Simulation summary

[DFT (PBEsol)] (111) L12 PtFe₃ surface (#221), 6.5-Å-thick slab: computed band gap = 0.0 eV